{"formula": "CuPt-ordered In2AsSb", "case": "(11-20) facet, 8.9 Å thick film", "xc": "DFT-PBEsol", "surface energy [J/m2]": 0.44}